Calculated properties

Task: estimate the HSE06 on r²SCAN geometries result for Mo_i in a-SiCN:H ([H] = 39 at.%) (Fermi level at mid-gap) (remark: not checked against measurements; the glass is a bond-switching model; no lower charge was tried).
Answer: thermodynamically stable charge state 0.00 e

Q: What does rev-vdW-DF2//r²SCAN+rVV10 give for the reaction 1/2 Cl2(g) → Cl(surface) on initially bare Si(100), with buckled dimers (p(2×2)), after adsorbing 13.5 Cl per nm² (1.18 nm² cell) (remark: r2SCAN+rVV10 missed its lab check on metals; a rebuilt layer, which a real surface needn't reach)?
A: The coverage-averaged reaction energy, 0 → this coverage is -2.03 eV and the incremental reaction energy, averaged from 10.2 per nm² up to this coverage is -1.58 eV.